Computed values

With HSE06 hybrid DFT, we obtain for Mg on Si's site next to Ti on Si's site in beta-Si3N4 (P63/m) (net spin 0 μB at charge 0 and 1 μB at charge -1, in a metastable form at charge -1) (remark: one vibration describes it poorly; from an extrapolated curve; such barriers missed their lab check, and real ones can be far lower) a nonradiative hole capture barrier in the Marcus approximation, charge state -1 before capture of 0.17 eV.